Computed values

Compound & Symmetry & Theory & Energy offset between the first and second valence bands [eV] \\
\hline
RbKPdH$_{2}$ & I4mm, tetragonal & r2SCAN & 0.65 \\
Rb$_{2}$GeBr$_{2}$F$_{4}$ & I4/mmm, tetragonal & r2SCAN+rVV10 & 0.00 \\
Rb$_{6}$CaI$_{8}$ & R-3, rhombohedral & r2SCAN+rVV10 & 0.00 \\
Sr$_{2}$P$_{2}$Se$_{6}$ & P2$_{1}$/c, monoclinic & r2SCAN+rVV10 & 0.00 \\
ScIrZn$_{4}$ & F-43m, cubic & r2SCAN & 1.53 \\
RbCdSbBr₆ & P312 & r2SCAN+rVV10 & 0.72 \\
KAs$_{2}$ & C2/m, monoclinic & r2SCAN+rVV10 & 1.37 \\
KAlTe2 & I4/mcm & r2SCAN+rVV10 & 0.00 \\
tetragonal BiAlCo$_{2}$Nb$_{2}$ & I$\bar{4}$2d & r2SCAN & 0.00 \\
scheelite-type AgTcO$_{4}$ & - & r2SCAN & 0.05 \\
C$_{4}$H$_{12}$AgNS$_{5}$ & Cc, monoclinic & r2SCAN+rVV10 & 0.40 \\
BeO & P63/m & r2SCAN & 0.03 \\
CsPbSbBr$_{6}$ & P312, trigonal & r2SCAN+rVV10 & 0.23 \\
Ca3GaAs3 & Cmce & r2SCAN+rVV10 & 0.00 \\
tetragonal inverse spinel Zn$_{2}$GeO$_{4}$ & - & r2SCAN & 0.00 \\
K(UO$_{2}$)$_{2}$(C$_{2}$O$_{4}$)$_{2}$(OH)·2H$_{2}$O & P2$_{1}$/m, monoclinic & r2SCAN+U & 0.00 \\
Rb$_{2}$CeTe$_{3}$ & C2/m, monoclinic & r2SCAN+rVV10 & 0.00 \\
CsBeAsO$_{4}$ & Pna2$_{1}$, orthorhombic & r2SCAN & 0.00 \\
Fr$_{2}$LuAgF$_{6}$ & Fm-3m, cubic & r2SCAN & 0.00 \\
C$_{9}$H$_{14}$ClNO$_{4}$ & P-1, triclinic & r2SCAN+rVV10 & 0.00 \\
Fr$_{2}$NaBi & P6$_{3}$/mmc, hexagonal & r2SCAN+rVV10 & 0.00 \\
Fr$_{3}$Sn$_{2}$Br$_{7}$ & I4/mmm, tetragonal & r2SCAN+rVV10 & 0.42 \\
CoAuO$_{2}$ & P6$_{3}$/mmc, hexagonal & r2SCAN+U & 0.00 \\
C6H16Cl6HfN2S2 & P21/c & r2SCAN+rVV10 & 0.00 \\